DFT results

r2SCAN+rVV10 predicts that the band of the O-H stretch of OH bonded to Hf and Si (one mode per cell) at the reacting site before the step O-Hf(OMe)3* + H2O → O-Hf(OH)(OMe)2* + MeOH (earlier: Hf(OMe)4 monomer binds at O-H and loses OMe as MeOH) on α-cristobalite SiO2(101) surface with 4.9 single silanol groups per nm² (cell covering 1.6 square nanometres) has an average length of the stretching bonds of 0.969 Å and a Cartesian force constant of the bonded pair projected onto the bond axis of 46.0 eV/Å².